First-principles data

formula	space group	system	functional	formation enthalpy [eV]
InS	P-6m2	neutral In vacancy (site 1 of 2), 32-atom cell, In-rich	MACE-MPA-0+D3(BJ) (machine-learned potential)	2.66
WGeSi	C2/m, no. 12	neutral silicon-on-germanium antisite defect (Si_Ge), 36-atom cell, chemical potentials of the pure elements	PBEsol	-0.58
Ta4N5	I4/m, no. 87	neutral tantalum vacancy (V_Ta), supercell size: 36 atoms, chemical potential limit: Ta-rich	r2SCAN	2.08
BaZrO3	I4/mcm, no. 140	neutral barium vacancy (V_Ba), 30-atom cell, chemical potentials of the pure elements	SevenNet-0 (machine-learned potential)	8.13